Calculated properties

Task: estimate the DFT-HSE06 result for HfZrMoRh in P4mm (remark: without LO-TO splitting).
Answer: top zone-centre optical mode 219 cm⁻¹

Q: What does DFT-HSE06 give for Hf<sub>3</sub>Ru<sub>6</sub>InGa<sub>2</sub> in Immm?
A: The electronic density of states near the Fermi level (within about 0.4 eV) is 0.644 states/eV per atom and the enthalpy of mixing ΔH<sub>mix</sub> from the Fm-3m end members HfRu<sub>2</sub>In and HfRu<sub>2</sub>Ga is 8.289 meV per atom.

Task: estimate the rSCAN result for Mg3STe2 in P-3m1 (+2% biaxial strain in the (10-10) plane, other dimensions held).
Answer: theoretical lowest direct band-gap energy E<sub>dir</sub> 1.654 eV

Q: What does DFT-PBEsol give for Sc<sub>2</sub>Zr<sub>2</sub>Cd in I4/mmm (remark: without LO-TO splitting)?
A: The top zone-centre optical mode is 205 cm⁻¹.

Q: What does HSE12 give for TiNb<sub>4</sub> in R-3m?
A: The theoretical band gap E<sub>g</sub> is 0.00 eV.

Q: What does DFT-PBEsol give for Ba<sub>4</sub>AsCl<sub>5</sub> in Immm?
A: The shear modulus (VRH average) is 12.67 GPa, the Young's modulus E in the Hill approximation is 32.91 GPa, the maximum zone-centre vibrational frequency of the computational cell is 184.8 cm⁻¹, the polycrystalline Poisson's ratio ν (Hill average) is 0.299, the polycrystalline longitudinal elastic wave velocity v<sub>l</sub> is 3.412 km/s and the polycrystalline transverse sound velocity is 1.827 km/s.

Q: What does MACE-MPA-0 (machine-learned potential) give for TaRuRhCu in Pmmm?
A: The cell volume per atom is 14.3 Å³/atom.

Q: What does DFT-r2SCAN give for ScPS<sub>2</sub>Se<sub>2</sub> in C2 (remark: doubtful)?
A: The low-frequency dielectric constant is 13.7.

Q: What does MACE-MPA-0 (machine-learned potential) give for Hf<sub>3</sub>TaC in Pm-3m?
A: The bulk modulus K is 152 GPa.

Q: What does BEEF-vdW give for MoFeCoSi in F-43m?
A: The electronic density of states near the Fermi level (within about 0.2 eV) is 0.710 states/eV per atom, the average electron speed at the Fermi level is 2.786 10⁵ m/s, the spin polarisation in the vicinity of the Fermi level is 63.35 %, the shear modulus (VRH average) is 75.68 GPa, the Young's modulus E in the Hill approximation is 204.7 GPa and the C11 is 292.1 GPa.

Q: What does DFT-r2SCAN give for Be<sub>3</sub>MgSeTe<sub>3</sub> in R3m (-1.6% uniaxial strain along [0001])?
A: The theoretical lowest direct band-gap energy E<sub>dir</sub> is 2.183 eV.

Q: What does DFT (LDA) give for L12-ordered Fe<sub>3</sub>Pt (-3% biaxial strain in the (111) plane) (remark: doubtful)?
A: The strain energy per atom is 53.80 meV per atom and the average in-plane stress (tensile positive) is -27.92 GPa.

Q: What does MACE-MPA-0 (machine-learned potential) give for TlLiCa<sub>3</sub>O<sub>4</sub> in Cm?
A: The bulk modulus K is 35 GPa.

Task: estimate the DFT-PBEsol result for Au<sub>2</sub>In<sub>3</sub> in P-3m1.
Answer: ΔH<sub>f</sub> -0.17 eV atom⁻¹

Task: estimate the PET-MAD-S 1.6 (machine-learned potential) result for Mg<sub>3</sub>Zn<sub>2</sub>Sn in P4/mmm.
Answer: C44 14.90 GPa, polycrystalline Poisson's ratio ν (Hill average) 0.353, polycrystalline longitudinal elastic wave velocity v<sub>l</sub> 3.852 km/s, polycrystalline transverse sound velocity 1.835 km/s and Debye temperature from elastic constants 228.7 K

Q: What does DFT-r2SCAN give for La2MnCoSi6 in Amm2 (-2.25% biaxial strain in the (001) plane, other dimensions held)?
A: The theoretical band gap E<sub>g</sub> is 0.00 eV.

Q: What does r2SCAN+rVV10 give for TiZrTaSe<sub>6</sub> in P3m1 (+0.75% biaxial strain in the (0001) plane)?
A: The cell volume per atom is 23.4 Å³/atom.

Task: estimate the MEAM (force field) result for Pt2Mo-type VNi2 in Immm (+3% uniaxial strain along [001]).
Answer: lowest ω<sub>opt</sub>(Γ) (< 0 if imaginary) 213.3 cm⁻¹

Q: What does DFT-PBEsol give for NbGaF<sub>6</sub> in P312 (-0.8% biaxial strain in the (0001) plane) (remark: without LO-TO splitting)?
A: The top zone-centre optical mode is 650 cm⁻¹.

Q: What does SCAN0 give for InAl<sub>2</sub>NAs<sub>2</sub> in P3m1 (+1.5% biaxial strain in the (0001) plane)?
A: The theoretical band gap E<sub>g</sub> is 1.01 eV.

Task: estimate the Stillinger-Weber (force field) result for Zn<sub>7</sub>S<sub>2</sub>Te<sub>5</sub> in R3m.
Answer: bulk modulus K 78 GPa

Task: estimate the PET-OMat-S (machine-learned potential) result for La2TaNb3Co4 in C222 (remark: without LO-TO splitting).
Answer: top zone-centre optical mode 251 cm⁻¹

Q: What does HSE06+D3(BJ) give for HgB<sub>2</sub>C<sub>8</sub>As<sub>8</sub> in P-3m1 (remark: without LO-TO splitting)?
A: The top zone-centre optical mode is 1333 cm⁻¹.

Q: What does HISS give for Nb<sub>2</sub>Mn<sub>3</sub>Ge in R-3m?
A: The net spin moment is 2.01 μB/atom.

Q: What does DFT-PBEsol give for BiGaO3 in Pcca (-2.4% uniaxial strain along [001])?
A: The cell volume per atom is 13.7 Å³/atom.

Q: What does DFT-PBEsol give for LaRuGe in P4/nmm?
A: The cell volume per atom is 21.4 Å³/atom.

Q: What does r2SCAN+SOC give for CdSnAsSb in I2<sub>1</sub>2<sub>1</sub>2<sub>1</sub>?
A: The ΔH<sub>f</sub> is -0.13 eV atom⁻¹.

Q: What does TM give for ordered Hf<sub>0.5</sub>Zr<sub>0.5</sub>In<sub>0.5</sub>Al<sub>0.5</sub> in P4mm?
A: The theoretical band gap E<sub>g</sub> is 0.00 eV.

Task: estimate the TM result for CaSc2HfO6 in R-3.
Answer: CBM effective mass 1.58 mₑ

Q: What does r2SCAN+SOC give for ZnSnSe in P3m1 (on the lattice of HgSnSe)?
A: The electronic density of states near the Fermi level (within about 0.2 eV) is 0.245 states/eV per atom and the average electron speed at the Fermi level is 5.862 10⁵ m/s.

Q: What does MACE-MPA-0 (machine-learned potential) give for ordered MnCo<sub>2</sub>Al<sub>1.5</sub>In<sub>1.5</sub> in I4/mmm?
A: The cell volume per atom is 14.2 Å³/atom.

Q: What does r2SCAN+D3(BJ)-ATM+SOC give for TaZrCN in Pmm2?
A: The electronic density of states near the Fermi level (within about 0.2 eV) is 0.228 states/eV per atom.